Calculated properties

crystal; symmetry; case; theory; remark; result
cubic Rh3 W1; Pm-3m; -; HSE; -; "density of states within about 0.2 eV of the Fermi level 0.510 states/eV per atom; mean Fermi velocity 5.035 10⁵ m/s; shear modulus (Hill average) 172.8 GPa; Young's modulus (Hill average) 440.6 GPa; energy relative to the P63/mmc structure 48.20 meV/atom; Poisson's ratio (Hill average) 0.275"
rhombohedral Ge2 N8 Si1 Sn3; R3m; -; PET-OMat-S (machine-learned potential); -; "elastic constant C44 118.8 GPa; Poisson's ratio (Hill average) 0.214; Vickers hardness (empirical estimate) 20.15 GPa; longitudinal speed of sound in a polycrystal 7.468 km/s; transverse speed of sound in a polycrystal 4.503 km/s; elastic Debye temperature 655.5 K"
cubic Cu6 O8 Sn1; Fm-3m; -; r²SCAN+D3(BJ); -; volume 12.7 Å³ per atom
HgCd3S3Te; P3m1; -; Stillinger-Weber (force field); without LO-TO splitting; highest zone-center phonon frequency 363 cm⁻¹
tetragonal Al2 Ni5 U1; I4/mmm; -; DFT-LDA; -; net magnetic moment 0.13 μB per atom
orthorhombic Co1 In1 Pd1 Sb1; Pmn21; -; r²SCAN; doubtful: it includes the strain energy of another functional's geometry; formation energy -0.16 eV per atom
tetragonal Ge1 Pb1 Sn2; I-42d; uniaxial [001] strain of +0.75%; r²SCAN; -; "lattice constant a 6.440 Å; lattice constant c 12.88 Å; density 6.432 g/cm³; mean distance to the nearest neighbour 2.735 Å; shortest distance from Pb to its first shell of neighbours 2.910 Å; longest distance from Pb to its first shell of neighbours 2.910 Å"
Al5Ga3P6Sb2; Cm; -; HLE17; -; hole mass (harmonic mean over directions) 0.299 m_e